crystal, space group, system, method, remark, result
Be7TaO9F, P2221, -, DFT (r2SCAN), -, density 4.67 g/cm³; cohesive energy 6.41 eV/atom
Th2Ge, #140, -, DFT (r2SCAN), -, density 10.62 g/cm³; energy above competing phases -12 meV/atom; cohesive energy 5.89 eV/atom; states at Fermi level 0.60 per eV per atom
scandium monohydride (ScH), #131, -, DFT (r2SCAN), the magnetic order is undecided, largest atomic moment 0.04 μB; magnetisation 0.06 T; size of the spin polarisation at Fermi level 2 %; lead of parallel spins over the best other order 4 meV per magnetic atom
MgHfF6, #148, -, DFT (r2SCAN), without LO-TO splitting, top optical phonon 659 cm⁻¹
NbSiSb, #129, element: Sb, "PBEsol, harmonic", -, root-mean-square displacement of Sb along one axis at 298 K by PBEsol 0.061 Å
SrPtSn, #62, -, r²SCAN+rVV10, -, density 9.25 g/cm³; energy above competing phases -43 meV/atom; cohesive energy 4.78 eV/atom; states at Fermi level 0.39 per eV per atom
LiPt2CuH, #123, -, DFT (r2SCAN), -, net moment 0.00 μB per atom
LiBiCl4, #14, -, r²SCAN+rVV10, -, density 3.93 g/cm³; energy above competing phases 35 meV/atom; cohesive energy 3.06 eV/atom
Cs5Pb3F11, #46, -, hybrid DFT (HSE06), -, computed least direct gap 5.03 eV
copper gallium ditelluride (CuGaTe2), #21, -, DFT (r2SCAN), -, volume 27.3 Å³ per atom
Sr2Cu2Ga, #164, -, DFT (r2SCAN), -, net moment 0.00 μB per atom
Nd3B2N4, #71, -, "PBEsol, quasi-harmonic to first order", -, mean linear thermal expansion from 300 to 1000 K by PBEsol 9.0 10⁻⁶/K; mean linear thermal expansion at 300 K by PBEsol 7.8 10⁻⁶/K; mean Grüneisen parameter at 300 K by PBEsol 1.58; thermal pressure coefficient at 300 K by PBEsol 3.56 MPa/K
SnIBr, Imma, -, r²SCAN+rVV10, -, density 4.70 g/cm³; energy above competing phases 68 meV/atom; cohesive energy 2.75 eV/atom
AsPS3, P1, -, DFT (r2SCAN), -, electronic permittivity 6.11
ZnAl2P4, #14, -, DFT (r2SCAN), -, density 2.86 g/cm³; cohesive energy 3.69 eV/atom
TaWTe2, #174, -, rev-vdW-DF2, -, volume 27.7 Å³ per atom